DFT results

crystal & symmetry & system & method & remark & result \\
\hline
Y2Pt2Bi & P4/mbm & (100) surface, 11.8 Å film & PET-OMAD-S (machine-learned potential) & - & surface energy γ 1.21 J m-2 \\
orthorhombic intermetallic YbAgIn₂ & Cmcm, No. 63 & - & HSE06 & - & computed electronic band gap 0.00 eV \\
orthorhombic As1 Br1 Cd1 Hg1 & Pmma, No. 51 & - & rVV10 & - & E_f -0.40 eV per atom \\
trigonal intermetallic Y₃ZnGa₂ & P-3m1, No. 164 & neutral yttrium-on-zinc antisite, supercell size: 36 atoms, reference: pure elements & r2SCAN+rVV10 & - & E_form 1.64 eV \\
orthorhombic intermetallic Ti₇Rh (100) & Immm, No. 71 & slab thickness = 7.7 Å & HISS & - & E_vac − E_F 3.54 eV \\
orthorhombic Cu2 Mg1 S2 Se2 Si1 & Fmm2, No. 42 & - & optPBE-vdW & - & harmonic mean of the directional hole effective masses 0.506 m₀; G_VRH 25.57 GPa; polycrystalline Young's modulus (Hill) 67.65 GPa; ν_VRH 0.323; longitudinal sound velocity v_l (polycrystalline) 4.960 km s⁻¹; transverse acoustic velocity v_T in polycrystalline form 2.538 km s⁻¹ \\
tetragonal intermetallic Ti₂AlSn & P4/mmm, No. 123 & neutral aluminum-on-tin antisite, supercell size: 32 atoms, reference: pure elements & PBEsol & - & E_form -0.15 eV \\
orthorhombic MnB (manganese boride) & Cmcm, No. 63 & cobalt-on-manganese substitution, site fraction 1/12 & r2SCAN & - & lattice parameter a 2.976 Å; unit-cell parameter b 7.633 Å; c-axis length 2.938 Å; doped-site bond distance d_avg, averaged over the 7 nearest neighbours 2.192 Å; relative change in volume per atom 0.013 % \\
monoclinic Ge3 Si1 Sn3 & Cm, No. 8 & - & SCAN & - & DOS within ~0.4 eV of E_F 0.061 states/eV per atom \\
tetragonal SrRuFeGe₂ (strontium ruthenium iron germanide) & I-4m2, No. 119 & - & HSE06 & doubtful & E_f -0.41 eV per atom \\
tetragonal Co₂ZrSi₂ (cobalt zirconium silicide) & I4/mmm, No. 139 & scandium-on-cobalt substitution, site fraction 1/10 & r2SCAN & - & DOS within ~0.4 eV of E_F 0.505 states/eV per atom \\
Fr₂SnI₄ (francium tin iodide) & - & (100) thin film, ca. 12 Å thick, in the ordered crystal's own setting, outermost I sites occupied by Br & HISS & - & computed min. direct gap 2.331 eV \\
tetragonal Ca₂Pt₃NiSi₄ (calcium platinum nickel silicide) & P-4m2, No. 115 & neutral nickel-on-silicon antisite (site 1 of 3), cell size N_atoms = 30 & PBEsol & - & DOS within ~0.4 eV of E_F 0.553 states/eV per atom \\
tetragonal intermetallic MgRuGa (110) & I4mm, No. 107 & slab thickness = 6.7 Å & HSEsol+SOC & - & DOS within ~0.2 eV of E_F 0.388 states/eV per atom \\
triclinic Al1 Ca2 Ge1 P1 & P-1, No. 2 & - & r2SCAN & - & computed largest eigenvalue gap in the neighborhood of the Fermi level 0.267 eV; computed energy gap between occupied and unoccupied states 0.267 eV \\
monoclinic S2 Sc3 Te2 (110) & C2/m, No. 12 & slab thickness = 10.7 Å & HSE06 & doubtful: it includes the strain energy of another functional's geometry & surface energy γ 0.61 J m-2 \\
rhombohedral Al1 Ga3 N3 P1 & R3m, No. 160 & arsenic-on-nitrogen substitution, with 16.7% arsenic & HISS & - & computed largest eigenvalue gap in the neighborhood of the Fermi level 0.397 eV; computed energy gap between occupied and unoccupied states 0.397 eV \\
tetragonal intermetallic Fe₃Pd₂ & P4/mmm, No. 123 & - & PBEsol+DMFT & - & maximum long-time d-shell magnetic moment in the paramagnetic phase 2.808 Bohr magnetons; max. instantaneous d moment 2.942 Bohr magnetons \\
orthorhombic WVO₄ (tungsten vanadium oxide) & Pbcn, No. 60 & (010) face, slab thickness = 16.6 Å & HSE06 & not the ground state; doubtful: the cells may be in different spin or electronic states, so their differences needn't come from the stated change & ionization energy 5.84 eV \\
monoclinic Al2 Ba2 Ge2 Hg1 Zn3 & C2, No. 5 & - & r2SCAN & - & crystal density 6.393 g/cm³; nearest-neighbor distance averaged over all atoms 2.774 Å; lattice parameter a 6.290 Å; unit-cell parameter b 11.44 Å; c-axis length 6.289 Å; conventional unit cell angle β 91.49 deg \\
monoclinic Cu1 Ga1 O1 S1 (001) & P2₁/c, No. 14 & slab thickness = 5.9 Å & PBEsol & - & electron affinity 3.79 eV \\
triclinic Ca2 Cl1 Ge2 Hf2 O9 & P1, No. 1 & two dopants in close proximity & rev-vdW-DF2 & doubtful: it includes the strain energy of another functional's geometry & pair interaction energy (negative = attractive) -2.878 eV \\
tetragonal Nb₂MoWO₁₀ (niobium molybdenum tungsten oxide) & P-4m2, No. 115 & - & LDA & doubtful: it includes the strain energy of another functional's geometry & E_f -2.62 eV per atom \\
rhombohedral YScO₂ (yttrium scandium oxide) & R-3m, No. 166 & bismuth-on-scandium substitution, site fraction 1/7 & r2SCAN+rVV10 & doubtful & ΔE_sub 1.06 eV \\